Computed values

Task: estimate the r2SCAN+rVV10 result for the reaction Si-H* + In(acac)3 → Si-In(acac)2* + Hacac (ligand exchange on a hydrogen-ended surface) on Si(100)-(2×1), with one H on each dimer atom (1.18 nm² cell) (remark: not checked against measurements).
Answer: adsorption energy before reaction (negative if bound) -0.78 eV, reaction energy (from the separated reactants to the separated products) -0.15 eV, reaction energy (from the separated reactants to the adsorbed products, before desorption) -0.62 eV and desorption energy of the gaseous product 0.48 eV

Q: What does r2SCAN+rVV10 give for NiCp2 adsorbed on Ru(0001), with a quarter layer of O in hcp hollows (2×2) (molecular adsorption, coverage 0.99 nm⁻²) (remark: partly dissociated, with a bond stretched by over 18%)?
A: The deformation energy of the surface is 0.20 eV, the deformation energy of the adsorbate is 4.54 eV, the interaction energy of the deformed adsorbate and surface is -6.42 eV and the nonlocal dispersion term of the adsorption energy is -1.12 eV.

Q: What does PBEsol on HSE06 geometries give for N on O's site with added H (charge 0; 6.8 Å into the amorphous InGaZn4O7 from the interface; nearest its centre are H at 0.5 Å, N at 0.5 Å and Ga at 2.0 Å) in a stack of all-amorphous HfO2-on-InGaZn4O7 stack (remark: atoms' shifts narrowly missed their lab check; one small model of the interface)?
A: The initial-state O 1s binding-energy shift caused by the defect (one atom 2.9 Å from the defect's centre) is -0.03 eV, the initial-state O 1s binding-energy shift caused by the defect (one atom 3.0 Å from the defect's centre, the lower in value of 2 sorts there) is -0.07 eV, the initial-state O 1s binding-energy shift caused by the defect (one atom 3.0 Å from the defect's centre, the higher in value of 2 sorts there) is 0.07 eV, the initial-state Zn 2p binding-energy shift caused by the defect (one atom 3.0 Å from the defect's centre, the lower in value of 2 sorts there) is 0.03 eV, the initial-state Zn 2p binding-energy shift caused by the defect (one atom 3.0 Å from the defect's centre, the higher in value of 2 sorts there) is 0.11 eV and the initial-state O 1s binding-energy shift caused by the defect (one atom 3.2 Å from the defect's centre) is -0.06 eV.

Q: What does HSE06 ΔSCF on r2SCAN+rVV10 geometries give for a surface Hf atom (bonded to 6 O and H; 3.0 Å below the adsorbate-free surface's top heavy atom) beside intact adsorbed SiH3Cl on amorphous HfO2 with 6.7 OH per nm² (coverage 0.84 per nm²) (remark: its lab check passed, but had no case like this; one small patch, and a learned potential made the glass; its calibration, in a metal, may not carry over; at best metastable, as a reacted form is lower; less sure for a transition metal in a compound)?
A: The core-level Hf 4f7/2 binding energy (from the vacuum level of the adsorbate-free surface, calibrated to one measured line) is 20.79 eV.

Q: What does rev-vdW-DF2 give for the reaction Hf(CH3O)(MeCp)2(NH)* → Hf(CH3O)(MeCp)2N* + H* on Hf/N-terminated HfN(100) (remark: this method puts whole depositions too far uphill)?
A: The reaction energy (each species adsorbed separately) is -0.13 eV.

Q: What does rev-vdW-DF2 give for NH2NH adsorbed on Mo(321) precovered with 3.6 N(CH3)2 per nm² (1.11 nm² cell)?
A: The shortest bond from adsorbate N to surface Mo is 2.15 Å, the N-H bond length within the adsorbate is 1.03 Å and the N-N bond length within the adsorbate is 1.46 Å.

Q: What does r2SCAN with a full core hole give for an O atom (neighbours Ga at 1.85 Å (which has 4 O), Ga at 1.98 Å (5 O), In at 2.13 Å (5 O); 3.13 Å from the defect) at an O vacancy (charge 0; the missing O was bonded to 4 In; nearest metals In at 1.9 Å, In at 2.1 Å, In at 2.2 Å, Ga at 3.3 Å and In at 3.6 Å) in amorphous In-Ga oxide (In:Ga = 1:2) (1 eV broadening, energy scale calibrated to ZnO's measured peak) (remark: such values missed their lab check; a learned potential made the glass)?
A: The onset of the O K-edge absorption (where the cross-section reaches 0.25 Mb) is 531.95 eV, the centroid of the O K-edge absorption (over 528 to 548 eV) is 538.87 eV, the peak energy of the O K-edge absorption (1st of 4 peaks) is 533.4 eV, the peak energy of the O K-edge absorption (2nd of 4 peaks) is 538.4 eV, the peak energy of the O K-edge absorption (3rd of 4 peaks) is 542.6 eV and the peak energy of the O K-edge absorption (4th of 4 peaks) is 544.5 eV.

Task: estimate the r2SCAN-D4//ωB97X-D3(BJ) result for the abstraction reaction InF3 + GeH3 → InF2 + GeH3F in the gas phase.
Answer: reaction enthalpy at 298 K -107.3 kJ/mol

Q: What does r2SCAN molecular dynamics give for the recoil ejection of Br from the surface of initially clean a-InGaZnO4 carrying 3.4 HBr per square nanometre (PKA: outermost Br with 1 Br–In bond to the surface, E_PKA = 4.614 eV, direction: outward normal, cell: 1.16 nm², temperature: 0 K, one trajectory) (remark: the fragment may still share charge with the slab where its flight was stopped; a learned potential made the glass)?
A: The gain in potential energy (at 155.8 fs) is 3.15 eV.

Task: estimate the r2SCAN on HSE06 geometries result for P on Si's site next to Zr on Si's site in alpha-quartz SiO2 in P3221 (charge 0, spin 1/2, about C1 symmetry, nucleus: O with 1 P at 1.60 Å and 1 Si at 1.63 Å, 1.6 Å from the atom with the most spin) (remark: this charge is never the stable one).
Answer: quadrupole coupling eQVzz/h of ¹⁷O -7.10 MHz and net spin on the atom (in its Voronoi cell) 0.034 electrons

Task: estimate the RPBE-D3//r2SCAN+rVV10 result for CoCp2 adsorbed on bare AlN(10-10) (molecular adsorption, coverage 1.08 nm⁻²) (remark: not checked against measurements; partly dissociated, with a bond stretched by over 18%; at best metastable, as a reacted form is lower in r2SCAN+rVV10).
Answer: adsorption energy (negative if bound) -1.85 eV

Q: What does B3LYP-D4/C-PCM with 12 explicit outer waters give for [Cu(C10H13N2O8)]- (solvent: water) (octahedral, doublet, ligand bound by 2 amine N and 4 carboxyl O, protonated at carboxyl O; ligand, in any protonation state: ethylenediaminetetraacetate)?
A: The mean bond length from Cu to the ligand's carboxyl O is 2.169 Å, the mean bond length from Cu to the ligand's amine N is 2.062 Å, the number of hydrogen bonds donated to the outer waters is 1 and the number of hydrogen bonds accepted from the outer waters is 7.

Task: estimate the HSE06 hybrid DFT result for Cu on the Ge site in rutile GeO2 (N↑ − N↓ equivalent to 3 μB at q = 0 and 2 μB at q = -1) (remark: such barriers missed their lab check, and real ones can be far lower).
Answer: classical capture barrier from the configuration-coordinate curves (electron capture at charge 0) 1.35 eV

Task: estimate the DD-r2SCAN result for B on Ga's site next to a vacancy of As in zinc-blende GaAs in F-43m (net spin 1 μB at charge 0 and 0 μB at charge -1, in a metastable form at charge 0) (remark: the same atoms are lower as another defect; a lower electronic state was found; the pair isn't bound at some charges; such values missed their lab check).
Answer: relaxation energy (charge 0, from the geometry of charge -1) 0.39 eV and relaxation energy (charge -1, from the geometry of charge 0) 0.50 eV

Task: estimate the optB88-vdW//rev-vdW-DF2 result for the reaction Al(CH2CHCH2)I* → Al(CH2CHCH2)* + I* on Al-terminated NiAl(100) (remark: this method puts whole depositions too far uphill).
Answer: reaction energy (each species adsorbed separately) -0.23 eV

Q: What does r2SCAN+rVV10//rev-vdW-DF2 give for the reaction SiCl4* → SiCl3* + Cl* on Ni/Si-terminated NiSi(111) precovered with 7.8 Ni per nm² (1.16 nm² cell) (remark: the same calculation in rev-vdW-DF2 missed its lab check on clean surfaces' barriers; DFT didn't follow the whole path; it binds differently on the clean surface)?
A: The energy of the transition state less that on the clean surface, both relative to the gas is -1.18 eV.

Task: estimate the HSE06 ΔSCF on r2SCAN geometries result for Y on the Zr site next to Si on the Zr site in m-ZrO2 (charge -1, atom: Si with 4 O at 1.64 to 1.70 Å, part of the defect) (remark: such values missed their lab check; the frozen core may make Si's shifts 10 to 20% too large).
Answer: core-level Si 2p binding-energy shift (relative to Si on Zr's site at charge 0) -0.33 eV

Task: estimate the DFT (PBEsol) result for polar Pca2₁ ZrO2 with cation-site fractions of 6.25% Sr and 6.25% W (cell and ions relaxed to zero stress, single Zr28Sr2W2O64 SQS cell) (remark: not checked against measurements).
Answer: calculated band gap (counting any defect levels) 2.61 eV

Q: What does rev-vdW-DF2 with HSE06 band edges give for Nb on the Al site in ordered AlSb0.5As0.5 in P-4m2 (ordered alloy, elemental reference states for all atomic chemical potentials) (remark: not checked against measurements)?
A: The formation energy with Fermi level in mid gap is 2.49 eV and the most stable charge with Fermi level in mid gap is 0.00 e.

Q: What does PBE0-D3(BJ)/SMD//B3LYP-D4 give for the aqueous-phase H2SO5 oxidation of the Si-Si bond in Si(OH)F-Si on a silicon (100) surface modeled by an edge of a ten-atom silicon cage with H termination (3 additional explicit water molecules, 1 M preassociated etchant, stepwise oxidation) (remark: this method missed its lab check)?
A: The Gibbs energy of the reactant complex relative to the separated reactants (25 °C) is 11.1 kJ/mol, the Gibbs energy of the first transition state relative to the separated reactants (Si-O forms and H transfer, 25 °C) is 65.3 kJ/mol, the Gibbs energy of the intermediate relative to the separated reactants (adduct, 25 °C) is 59.8 kJ/mol, the Gibbs energy of the second transition state relative to the separated reactants (Si-O forms, Si-Si breaks, O-O breaks and H transfer, 25 °C) is 65.6 kJ/mol and the Gibbs energy of the product complex relative to the separated reactants (25 °C) is -490.0 kJ/mol.

Task: estimate the HSE06 on r2SCAN geometries result for a Ga atom (neighbours O at 1.88, 1.89, 1.90, 1.99 and 2.12 Å; nearest metal Ga at 2.88 Å; 6.07 Å from the defect) at an O vacancy holding one H (charge 0; as H on metal; the missing O was bonded to 2 Ga and 2 Zn; nearest metals Zn at 1.9 Å, Ga at 2.0 Å, Zn at 2.4 Å, Ga at 2.4 Å and Zn at 3.4 Å) in amorphous oxide of Ga and Zn in the atomic ratio 2:1 (remark: not checked against measurements; a learned potential made the glass; it may ionize in a larger cell; this method's Ga and In couplings were 30 to 70% too small in two measured radicals; the isotropic part lacks core polarization; this form is never the stable one in HSE06).
Answer: isotropic ⁶⁹Ga hyperfine coupling 129 MHz, principal ⁶⁹Ga hyperfine value (smallest in size) 126 MHz, principal ⁶⁹Ga hyperfine value (middle in size) 126 MHz and principal ⁶⁹Ga hyperfine value (largest in size) 135 MHz

Q: What does PBEsol on HSE06 geometries give for interstitial Mn in diamond-cubic Ge (at the measured lattice, charge +2, spin 5/2, about Td symmetry, nucleus: Ge with 4 Ge at 2.44 to 2.45 Å, 5.02 Å from the atom with the most spin, mean of 4 alike) (remark: the isotropic part lacks core polarization)?
A: The isotropic ⁷³Ge hyperfine coupling a is -1.02 MHz and the axial ⁷³Ge hyperfine coupling b (A∥ = a + 2b) is -0.28 MHz.

Q: What does PBE0-D3(BJ) on r2SCAN+rVV10 geometries give for the reaction Si-Si + NH3 → Si-NH2 + H-Si of one molecule with one Si-Si bond in silicon-rich hydrogenated amorphous silicon nitride (SiN:H) with 13% H (modelled as Si52N56H16) (at one 2.34 Å bond picked as typical, with the attacked Si bonded to 3 N and 1 Si, and the leaving Si to 2 N and 2 Si at angles of 98°, 118° and 121° to the bond) (remark: barely checked against measurements; the glass is a bond-switching model; other bonds change too; probably about 0.2 eV too low, to judge by coupled cluster on molecules; leaves out any barrier to the bond's final parting)?
A: The transition-state energy (relative to the free gas and the empty glass) is 2.30 eV.

Task: estimate the r2SCAN with half a core hole result for an O atom (of a hydroxyl; neighbours Ga at 1.91 Å (which has 4 O), Ga at 1.95 Å (5 O); H at 0.992 Å; 0.99 Å from the defect) at interstitial H (charge +1; as a hydroxyl; nearest metals Ga at 2.3 Å, Ga at 2.5 Å, Ga at 2.6 Å, Ga at 2.7 Å and Ga at 2.9 Å) in amorphous In-Ga oxide (In:Ga = 1:5) (remark: such values missed their lab check; a learned potential made the glass).
Answer: shift of the onset of the O K-edge absorption (relative to the same atom without the defect) 1.65 eV and shift of the centroid of the O K-edge absorption (relative to the same atom without the defect) 1.11 eV